HSE06 hybrid DFT run on PdCuZn2 (P4/mmm), neutral Cu-on-Zn antisite, 32-atom cell, from the pure elements (remark: doubtful: it includes the strain energy of another functional's geometry) finished: defect formation enthalpy ΔHf = 0.26 eV
r2SCAN+rVV10+SOC run on In8Te3Se4S (P3m1), neutral Se vacancy (V_Se) (site 4 of 4), 48-atom host supercell, chemical potentials taken from the elemental phases (remark: doubtful: it includes the strain energy of another functional's geometry) finished: defect formation enthalpy ΔHf = 2.84 eV
SevenNet-l3i5 (machine-learned potential) run on Au2Cu3InSn6 (P-3m1), neutral Cu vacancy (next to 2 Au and 6 Sn), 36-atom cell, from the pure elements finished: defect formation enthalpy ΔHf = 0.17 eV
HSE06 hybrid DFT run on TaRuSi (Pnma), neutral Si vacancy (V_Si), 24-atom host supercell, chemical potentials taken from the elemental phases (remark: doubtful: it includes the strain energy of another functional's geometry) finished: defect formation enthalpy ΔHf = 4.27 eV
PET-OMat-S (machine-learned potential) run on InGaAl4Sb6 (P1), neutral Sb-on-Al antisite (site 2 of 4), 24-atom cell, from the pure elements finished: defect formation enthalpy ΔHf = 1.37 eV
r2SCAN meta-GGA run on MgZn5S2Se4 (Cm), neutral Zn vacancy (site 3 of 5), 24-atom cell, from the pure elements finished: defect formation enthalpy ΔHf = 4.30 eV
SevenNet-l3i5 (machine-learned potential) run on AgGa3Al (P6_3mc), neutral Ga vacancy (V_Ga) (next to 3 Al and 9 Ga), 40-atom host supercell, chemical potentials taken from the elemental phases finished: defect formation enthalpy ΔHf = 0.21 eV
GGA-PBEsol run on Ti5TaSb2 (P-4m2), neutral Ti-on-Ta antisite (Ti_Ta), 32-atom host supercell, chemical potentials taken from the elemental phases finished: defect formation enthalpy ΔHf = -0.46 eV
GGA-PBEsol run on BaSrPdAl (R3m), neutral Ba-on-Sr antisite (Ba_Sr), 28-atom host supercell, chemical potentials taken from the elemental phases finished: defect formation enthalpy ΔHf = 0.04 eV
r2SCAN meta-GGA run on Au2Zn2In (P4/mbm), neutral In vacancy (V_In), 30-atom host supercell, chemical potentials taken from the elemental phases finished: defect formation enthalpy ΔHf = 0.15 eV
GGA-PBEsol run on HgZn5Te6 (P3m1), neutral Zn-on-Te antisite (Zn_Te) (site 3 of 6), 36-atom host supercell, chemical potentials taken from the elemental phases finished: defect formation enthalpy ΔHf = 3.34 eV
HSE06 hybrid DFT run on Ti6CN (P-31c), neutral N self-interstitial (N_i), 48-atom host supercell, chemical potentials taken from the elemental phases (remark: doubtful: it includes the strain energy of another functional's geometry) finished: defect formation enthalpy ΔHf = -3.88 eV
r2SCAN+rVV10 run on NiAu2Zn (P4/mmm), neutral Au-on-Zn antisite (Au_Zn), 32-atom host supercell, chemical potentials taken from the elemental phases finished: defect formation enthalpy ΔHf = 1.12 eV
GGA-PBEsol run on NbVMo8Si6 (C2), neutral Si vacancy (Vac_Si) (next to 8 Mo and 2 Si), 32-atom host supercell, chemical potentials taken from the elemental phases finished: defect formation enthalpy ΔHf = 2.58 eV
PET-OMat-S (machine-learned potential) run on HfTa3V4C8 (Pm), neutral C vacancy (Vac_C) (site 7 of 8), 32-atom host supercell, chemical potentials taken from the elemental phases finished: defect formation enthalpy ΔHf = -0.04 eV
GGA-PBEsol run on SnGe9Si2 (P-4m2), neutral Ge-on-Sn antisite (Ge_Sn), 48-atom host supercell, chemical potentials taken from the elemental phases finished: defect formation enthalpy ΔHf = -0.23 eV